DFT results

formula & system & functional & remark & quadrupole coupling C_Q of ¹⁷O [MHz] \\
\hline
amorphous InGaZnO4 of low density (5.24 g/cm³) & O atom (bonded to 2 In and 1 Ga at 1.85 to 2.08 Å), defect-free, quenched sample 6 & HSE06 on r2SCAN geometries & such values missed their lab check; a learned potential made the glass & 4.72 \\